DFT results

Within optB88-vdW, tellurium at the sulfur position in orthorhombic AgCNS (Pnnm) (1 in every 8 substituted) (remark: doubtful: it includes the strain energy of another functional's geometry) is found to have a substitutional energy of 1.4 eV.
Within DFT-HSE06, niobium at the tantalum position in LiTaCoGa (F$\bar{4}$3m) (1 in every 8 substituted) is found to have a substitutional energy of -0.1 eV.
Within DFT-PBEsol, Ge substituting for Sb in Pd7SnSb2 (Fmmm) (1 in 6) is found to have a substitutional energy of -0.2 eV.
Within MS-PBEl, antimony at the sulfur position (next to 3 Mo) in TaMoSSe$_3$ (P3m1) (1 in every 6 substituted) (remark: doubtful: it includes the strain energy of another functional's geometry) is found to have a substitutional energy of 1.9 eV.
Selenium at the mercury position in cinnabar (mercury(II) sulfide) (1 in every 12 substituted) was studied in DFT (LDA) (remark: doubtful: it includes the strain energy of another functional's geometry), where its substitutional energy equals 1.8 eV.
Within DFT-HSE06, Ga substituting for In in MgInAlTe4 (I-4) (1 in 5) (remark: doubtful: it includes the strain energy of another functional's geometry) is found to have a substitutional energy of 0.1 eV.
Gallium at the magnesium position in MgLa$_2$SiO$_6$ (R$\bar{3}$) (1 in every 7 substituted) was studied in DFT-HSE06 (remark: doubtful: it includes the strain energy of another functional's geometry), where its substitutional energy equals 5.2 eV.
Lutetium at the titanium position in ilmenite-type magnesium titanium trioxide (1 in every 8 substituted) was studied in DFT-PBEsol, where its substitutional energy equals 2.5 eV.